Within r2SCAN+rVV10, silver gold gallium telluride (AgAuGa₂Te₄) [I4̄] is found to have a bulk modulus B0 of 53 GPa.

Within r2SCAN meta-GGA, erbium rhodium silicide (Er₂RhSi₃) [P6₃/mmc] is found to have a bulk modulus B0 of 118 GPa.

Within r2SCAN meta-GGA, barium hexafluorogermanate [R3̄m] is found to have a bulk modulus B0 of 49 GPa.

HgCd3Te4 [P-43m] was studied in r2SCAN+rVV10, where its bulk modulus B0 equals 43 GPa.

Within r2SCAN+U, orthorhombic terbium chromite is found to have a bulk modulus B0 of 209 GPa.

YNi2Al2 [I4/mmm] was studied in r2SCAN meta-GGA, where its bulk modulus B0 equals 118 GPa.

lanthanum chromium iridium phosphide (La₂CrIr₃P₄) [P4̄m2] was studied in r2SCAN meta-GGA, where its bulk modulus B0 equals 156 GPa.

Within r2SCAN+rVV10, barium tin telluride (Ba₂SnTe₃) [C2/c] is found to have a bulk modulus B0 of 32 GPa.

ZnGe(SO4)3 [R3c] was studied in r2SCAN meta-GGA, where its bulk modulus B0 equals 74 GPa.

Bi1 F1 Mo1 O4 [P2₁/c] was studied in r2SCAN meta-GGA, where its bulk modulus B0 equals 63 GPa.

Within r2SCAN+U, Mg2 Mn1 O6 Te1 [R3] is found to have a bulk modulus B0 of 149 GPa.

TiNbGa6 [P4/mmm] was studied in r2SCAN meta-GGA, where its bulk modulus B0 equals 125 GPa.